First-principles data

With Boltzmann equation in r2SCAN, we obtain for Sc2SeS2 (Immm) a fraction of the phonon thermal conductivity carried by interband tunneling at 300 K (r2SCAN BTE) of 1.45 %, a κ_L,max/κ_L,min at 300 K (r2SCAN, BTE) of 1.66, a worst-direction phonon thermal conductivity k_ph at 300 K (Boltzmann transport, r2SCAN) of 7.66 W/m-K, a r2SCAN BTE mode-averaged phonon linewidth normalized by frequency at 300 K of 1.48 %, a Tr(κ_L)/3 at 300 K from DFT (r2SCAN) and the Boltzmann transport equation of 10.06 W/m-K and a r2SCAN orientationally averaged lattice thermal conductivity κ_lat for 20 nm grains at 300 K of 3.7 W/m-K.